Computed values

Task: estimate the rVV10 result for rhenium replacing molybdenum (ReMo) in Mo2S8TaTi (P-6m2, hexagonal) (1 out of 6) (remark: doubtful).
Answer: total spin moment m_s of the cell 0.355 μ_B

Q: What does r²SCAN+rVV10 give for a freestanding sheet of MnSe4Sn (P2/m, monoclinic) (2 layers thick)?
A: The N(E) within ~0.2 eV of E_F is 0.162 states/eV per atom, the spin polarisation in the vicinity of the Fermi level is 35.02 % and the largest atomic spin magnetic moment is 3.400 μ_B.

Q: What does DFT-r2SCAN give for calcium replacing barium (CaBa) in Ba3Pt4Sn4 (I-42m, tetragonal) (1 out of 9)?
A: The a is 8.506 Å, the c lattice constant is 8.257 Å, the mean dopant-site bond length (CN = 8) is 3.300 Å and the relative change in volume per atom is -1.115 %.

Q: What does DFT-r2SCAN give for PRhTi (P-62m, hexagonal) (remark: doubtful: it includes the strain energy of another functional's geometry)?
A: The E_f is -1.19 eV atom⁻¹.

Q: What does DFT-r2SCAN give for the CoIr5Rh4 (110) surface (P4/mmm, tetragonal) (7.6 Å thick film) (remark: doubtful)?
A: The E_vac − E_F is 5.30 eV.

Task: estimate the BEEF-vdW result for the Cl6MnSnTl2 (11-20) surface (R-3, rhombohedral) (11.1 Å thick film) (remark: not the ground state).
Answer: total magnetic moment per atom 0.50 μB/atom

Task: estimate the DFT-r2SCAN result for Cd substituting for Al in MgPt9Al2 (P4/mmm) (1 in 8).
Answer: a 3.915 Å, c lattice constant 11.73 Å, mean dopant-site bond length (CN = 12) 2.818 Å and relative change in volume per atom 0.771 %

Q: What does DFT-r2SCAN give for the (100) surface of YRuZn2 (I4/mmm) (6.0 Å film)?
A: The N(E) within ~0.2 eV of E_F is 0.923 states/eV per atom.

Task: estimate the DFT-PBEsol result for a neutral vacant palladium site (VPd) (site 2 of 3) in AlPd3 (P4/mbm, tetragonal) (supercell size: 32 atoms).
Answer: N(E) within ~0.4 eV of E_F 0.597 states/eV per atom

Task: estimate the DFT-HSE06 result for a neutral Pd vacancy in Y5Rh2Pd (Fmmm) (32-atom cell, from the pure elements) (remark: doubtful: it includes the strain energy of another functional's geometry).
Answer: formation energy E_f 2.72 eV

Q: What does DFT-PBEsol give for a neutral K vacancy in K2Na3AuO4 (C2/m) (30-atom cell, from the pure elements)?
A: The formation energy E_f is 2.13 eV.

Q: What does r²SCAN+rVV10 give for lead replacing arsenic (PbAs) in AsLaPt (P63/mmc, hexagonal) (1 out of 12)?
A: The N(E) within ~0.4 eV of E_F is 0.254 states/eV per atom.

Q: What does DFT-r2SCAN give for gold replacing palladium (AuPd) in Al2Pd (Pnma, orthorhombic) (1 out of 8)?
A: The a is 5.562 Å, the b lattice parameter is 4.109 Å, the c lattice constant is 8.044 Å, the mean dopant-site bond length (CN = 12) is 2.863 Å and the relative change in volume per atom is 2.656 %.

Task: estimate the rSCAN result for the (001) surface of RbClF (I4/mmm) (9.2 Å film).
Answer: VBM depth below vacuum 6.08 eV

Q: What does DFT-PBEsol give for As substituting for Se (site 1 of 2) in a sheet of In2SSe2 (1 in 8) (remark: doubtful)?
A: The VBM depth below vacuum is 5.62 eV.

Task: estimate the GAM result for the AuIrTi (100) surface (C2/m, monoclinic) (17.4 Å thick film).
Answer: E_vac − E_F 4.63 eV

Q: What does DFT (LDA) give for the (110) surface of Ti5Ni3 (P4/mmm) (6.3 Å film) (remark: doubtful: it includes the strain energy of another functional's geometry)?
A: The γ_surf is 2.22 J/m^2.

Q: What does DFT-r2SCAN give for manganese replacing cadmium (MnCd) in chalcopyrite As2CdSn (1 out of 8)?
A: The a is 6.132 Å, the c lattice constant is 11.97 Å, the mean dopant-site bond length (CN = 4) is 2.561 Å and the relative change in volume per atom is -0.877 %.

Task: estimate the MACE-MPA-0 (machine-learned potential) result for Zr2Co2Au (P4/mbm).
Answer: E_f -0.43 eV atom⁻¹

Q: What does DFT-r2SCAN give for sulfur replacing selenium (SSe) in kesterite-type Cu2Se4SnZn (1 out of 20)?
A: The a is 5.685 Å, the mean dopant-site bond length (CN = 4) is 2.348 Å and the relative change in volume per atom is -0.790 %.

Task: estimate the DFT-r2SCAN result for Cd2ZnSeTe2 (Cm).
Answer: theoretical direct band gap 1.143 eV

Task: estimate the DFT (LDA) result for lead replacing lithium (PbLi) (6-fold site) in CoF6Li2Mg (R3, rhombohedral) (1 out of 8) (remark: doubtful: it includes the strain energy of another functional's geometry).
Answer: substitutional energy 3.68 eV

Q: What does r²SCAN+rVV10 give for a neutral molybdenum-on-sulfur antisite defect (MoS) (site 5 of 8) in Mo2S8TaW (Pm, monoclinic) (supercell size: 24 atoms)?
A: The avg. 1NN radial relaxation around the defect (+ outward, − inward) is -0.129 Å and the maximum host-atom displacement Δr_max is 0.406 Å.

Task: estimate the DFT-HSE06 result for lead replacing aluminum (PbAl) (site 2 of 3) in Al4Cu3La2Pt (C222, orthorhombic) (1 out of 12).
Answer: substitutional energy 0.27 eV